orthorhombic WRhPt in Imm2, (010)-oriented surface, 9.7 Å thin film by r2SCAN+SOC -> work function 4.89 eV
tetragonal GdCo2B2C in I4/mmm, (100)-oriented surface, 5.3 Å thin film by PBEsol -> mean distance to the nearest neighbour 1.819 Å, distance between the film's outermost nuclei 3.763 Å, shortest distance between two atoms 1.461 Å
Mg4AgIn5, (110)-oriented film, t ≈ 9 Å, outermost In atoms replaced with Sn by HISS -> density of states within about 0.2 eV of the Fermi level 0.282 states/eV per atom
MoCo3Ni4 in I4/mmm, (100) surface, 5.2 Å film by r²SCAN -> surface energy 2.59 J/m2
tetragonal NiCu2Al in I-4m2, (100)-oriented surface, 9.1 Å thin film by r²SCAN -> work function 4.57 eV
tetragonal BaSr2AlO4F in I4/mcm, Sr-site In (InSr), 1 of 8 replaced by MACE-MPA-0 (machine-learned potential) -> substitution energy 4.41 eV
orthorhombic W2Mo4RuIr in Pmmm by r²SCAN -> density of states within about 0.4 eV of the Fermi level 1.006 states/eV per atom, shear modulus (Hill average) 124.4 GPa, Young's modulus (Hill average) 328.5 GPa, Poisson's ratio (Hill average) 0.320, longitudinal speed of sound in a polycrystal 5.770 km/s, transverse speed of sound in a polycrystal 2.967 km/s
trigonal Ta3MoC2 in P3m1, neutral Mo-on-Ta antisite (MoTa) (site 1 of 3), pure-element reservoirs, 24-atom supercell by r²SCAN -> formation energy 1.06 eV